Ca2LaTaO6 [C2/m], (010) surface, 11.7 Å film | vdW-DF-C09 | electron affinity: 2.15 eV
MgHf4InN2 [P-6m2], (11-20) surface, 8.0 Å film | PBEsol | work function: 3.43 eV
(110) tetragonal HfLa4As5 surface [I4], 13.3 Å film | HSE06 | calculated energy gap: 0.00 eV
orthorhombic PdSr2Ba3 [Immm] | HSE06 | DOS within ~0.2 eV of EF: 0.839 states/eV per atom
monoclinic Zn3Cd2S3Se2 [Cm], neutral Cd-on-Zn antisite (CdZn) (site 1 of 3), 30-atom cell | HSE06 | mean outward relaxation of the nearest neighbours around the defect: 0.143 angstrom | greatest distance moved by any host atom: 0.145 angstrom
(101) tetragonal Al2Co3Mo surface [P4/mmm], 5.2 Å film | PBEsol | calculated energy gap: 0.00 eV
trigonal CuAg3Co2 [P3m1] | PBEsol+DMFT | maximum long-time d-shell magnetic moment in the paramagnetic phase: 1.531 Bohr magnetons | max. instantaneous d moment: 1.834 Bohr magnetons | quasiparticle mass enhancement 1/Z: 5.079
monoclinic SnTa2O6 [C2/c], Pb substitutional on Sn (PbSn), 1 in 4 | HSE06 | substitution energy: -0.16 eV
tetragonal In2Cu2Pd2TiZr [P-4m2], Ge substitutional on In (GeIn) (14-fold site), 1 in 8 | PET-OMat-S (machine-learned potential) | substitution energy: 0.12 eV
AgCuHgSnS4 [I-4], Mn substituting for Cu, 1 in 8 | r²SCAN (remark: doubtful: the moment doesn't fit the electron count, so bands are partly filled on this k-mesh) | net magnetic moment of the simulation cell (spin only): 4.75 Bohr magnetons | maximum local spin moment: 4.294 Bohr magnetons
(100) tetragonal TaHfSi surface [P4/nmm], 7.6 Å film | r2SCAN+SOC | work function: 4.20 eV
hexagonal Co9Fe [P-6m2] | r²SCAN | ΔHf: 0.01 eV/atom